First-principles data

formula, space group, case, functional, remark, result
rhombohedral Pd3AuAl4, R3, -, r2SCAN, -, zz component of the Au electric-field-gradient tensor in its principal axis system -2.11 ×10²¹ V/m²; Au quadrupolar asymmetry parameter ηQ 0.00
zircon-type HfSiO4, -, "O-vacancy-assisted migration of O-site S, net charge 0", r2SCAN, only the highest hops were relaxed with spin polarisation, Em (along [0 0 1] and possibly other directions) 4.05 eV
MgIr3Si7, R-3c, 193Ir Mössbauer spectrum, r2SCAN, -, Mössbauer quadrupole splitting of iridium 0.62 mm/s; zz component of the Ir electric-field-gradient tensor in its principal axis system 4.02 ×10²¹ V/m²; Ir quadrupolar asymmetry parameter ηQ 0.11
KBePO4, Pna21, at 300 K, r2SCAN, -, ω at 50% κph accumulation (100 nm grains) 109 cm^-1
monoclinic Ca8IrAu2, Cm, 197Au Mössbauer spectrum, r2SCAN, -, Mössbauer quadrupole splitting of gold -2.10 mm/s; zz component of the Au electric-field-gradient tensor in its principal axis system -18.1 ×10²¹ V/m²; Au quadrupolar asymmetry parameter ηQ 0.77
monoclinic Sr4Ca, C2/m, -, r2SCAN, -, density of states at the Fermi energy 0.41 per eV per atom; bare electronic specific heat coefficient γ 4.85 mJ/(mol K²)
CaAg2SiSe4, I222, F on Se's site, HSE06, -, transition level (+/−) above Ev 0.41 eV; transition level (+/−) below Ec 0.39 eV
triclinic ScTi2VO6, P1, -, r2SCAN+U, -, u_rms(Sc) along a at 298 K 0.066 Å; rms displacement u_rms of Sc along [010] at T = 298 K 0.064 Å; rms displacement of Sc along c at 298 K 0.068 Å; u_rms(Ti) along a at 298 K 0.063 Å; rms displacement u_rms of Ti along [010] at T = 298 K 0.062 Å; rms displacement of Ti along c at 298 K 0.062 Å
Ruddlesden-Popper Sr2TiO4, I4/mmm, "Cl substituting for O, site 4e at 0 0 0.16, in the growth that favours it most", r2SCAN with HSE06 band edges, further charges may be stable, E_form (EF at midgap) -0.80 eV
orthorhombic La2AuGe3, Fmmm, 197Au Mössbauer spectrum, r2SCAN, -, Mössbauer quadrupole splitting of gold 0.94 mm/s; zz component of the Au electric-field-gradient tensor in its principal axis system 8.82 ×10²¹ V/m²; Au quadrupolar asymmetry parameter ηQ 0.06
tetragonal LaIrAuSn2, P4/nmm, 193Ir Mössbauer spectrum, r2SCAN, -, Mössbauer quadrupole splitting of iridium 0.09 mm/s
Fm-3m Rb2SnCl6(100) on I23 Bi12SiO20(100), -, -, r2SCAN+rVV10 with HSE06 band edges, -, CBO (Rb2SnCl6 relative to Bi12SiO20) -0.37 eV
I41md TaP(001) on P4/nmm BaHfN2(001), -, -, r2SCAN+rVV10 with HSE06 band edges, this method failed a lab check: a barrier's change between two metals on one substrate, Schottky barrier to the conduction band 1.78 eV; Schottky barrier to the valence band 0.36 eV
Sc8IrGa2, C2/m, -, r2SCAN, -, zz component of the Ir electric-field-gradient tensor in its principal axis system 15.5 ×10²¹ V/m²; Ir quadrupolar asymmetry parameter ηQ 0.83; absolute value of the nuclear quadrupole coupling constant of iridium 306 MHz; frequency of the uppermost Ir NQR line 170 MHz
Cs3PuNb2O8, P-3m1, -, r2SCAN+U, -, energy above the convex hull 3 meV per atom
tetragonal ZnSiAs2 (110)/tetragonal BPO4 (100), -, -, r2SCAN+rVV10, -, work of separation W_sep 0.17 J/m2; shortest nearest-neighbour distance across the interface 3.03 Å; interface dipole (ID) 0.09 eV